DFT results

lanthanum yttriate (LaYO₃) in Ibca, (111) face
functional: band alignment (HSE06, as a correction to r2SCAN)
E_CBM − E_CBM(InP) at the HSE06 level: 3.24 eV
HSE06 valence band offset (hole barrier) from InP: 0.65 eV
HSE06 barrier min(Φ_e, Φ_h) for injection from InP at the most stable surface: 0.65 eV

zircon-type scandium orthovanadate(110), atoms: as cut, against: InP
functional: band alignment (HSE06, as a correction to r2SCAN+rVV10)
E_CBM − E_CBM(InP) at the HSE06 level: -0.45 eV
HSE06 valence band offset (hole barrier) from InP: 3.20 eV
minimum band offset relative to InP (HSE06): -0.45 eV

La8GaAl7O24 in Pm-3m, (110) surface
functional: band alignment (HSE06, as a correction to r2SCAN)
E_CBM − E_CBM(InP) at the HSE06 level: 2.09 eV
HSE06 valence band offset (hole barrier) from InP: 1.41 eV
HSE06 barrier min(Φ_e, Φ_h) for injection from InP at the most stable surface: 1.41 eV

bismuth tungsten oxide (Bi₂WO₆) in Aea2, (110) face
functional: band alignment (HSE06, as a correction to r2SCAN)
remark: a learned potential puts a cut that couldn't be used 0.12 J/m² lower
E_CBM − E_CBM(InP) at the HSE06 level: 1.02 eV
HSE06 valence band offset (hole barrier) from InP: 1.17 eV
HSE06 barrier min(Φ_e, Φ_h) for injection from InP at the most stable surface: 1.02 eV

ilmenite-type magnesium metastannate(0001) in R3̄
functional: band alignment (HSE06, as a correction to r2SCAN)
E_CBM − E_CBM(InP) at the HSE06 level: 1.78 eV
HSE06 valence band offset (hole barrier) from InP: 1.38 eV
HSE06 barrier min(Φ_e, Φ_h) for injection from InP at the most stable surface: 1.38 eV

Dy₃CoO₆(110) in Cmc2₁
functional: band alignment (HSE06, as a correction to r2SCAN)
remark: 4f levels left out
E_CBM − E_CBM(InP) at the HSE06 level: 1.52 eV
HSE06 valence band offset (hole barrier) from InP: 0.39 eV
HSE06 barrier min(Φ_e, Φ_h) for injection from InP at the most stable surface: 0.39 eV

CaSn₄Te₅(110) in I4/mmm, against: InP
functional: band alignment (HSE06, as a correction to r2SCAN+rVV10)
remark: about 0.8 eV less on a face of like energy
E_CBM − E_CBM(InP) at the HSE06 level: 0.65 eV

ε-Ag2V4O11 in C2/m, (001) surface, against: InP
functional: band alignment (HSE06, as a correction to r2SCAN)
remark: from the mean of two faces 0.7 eV apart
E_CBM − E_CBM(InP) at the HSE06 level: -1.12 eV
HSE06 valence band offset (hole barrier) from InP: 1.96 eV
minimum band offset relative to InP (HSE06): -1.12 eV

BaLa₇Mg₅Nb₃O₂₄(210) in P1
functional: band alignment (HSE06, as a correction to r2SCAN)
E_CBM − E_CBM(InP) at the HSE06 level: 2.16 eV
HSE06 valence band offset (hole barrier) from InP: 1.33 eV
HSE06 barrier min(Φ_e, Φ_h) for injection from InP at the most stable surface: 1.33 eV

wolframite-type magnesium wolframate(010) in P2/c
functional: band alignment (HSE06, as a correction to r2SCAN+U)
E_CBM − E_CBM(InP) at the HSE06 level: 1.05 eV
HSE06 valence band offset (hole barrier) from InP: 2.45 eV
HSE06 barrier min(Φ_e, Φ_h) for injection from InP at the most stable surface: 1.05 eV

Al₂Te₄O₁₁(102̄) in P2₁/c
functional: band alignment (HSE06, as a correction to r2SCAN)
E_CBM − E_CBM(InP) at the HSE06 level: 2.12 eV
HSE06 valence band offset (hole barrier) from InP: 0.59 eV
HSE06 barrier min(Φ_e, Φ_h) for injection from InP at the most stable surface: 0.59 eV

Ag2Nb4O11 in Cc, (100) surface
functional: band alignment (HSE06, as a correction to r2SCAN)
remark: from the mean of two faces 0.9 eV apart
E_CBM − E_CBM(InP) at the HSE06 level: -0.62 eV
HSE06 valence band offset (hole barrier) from InP: 3.02 eV
HSE06 barrier min(Φ_e, Φ_h) for injection from InP at the most stable surface: -0.62 eV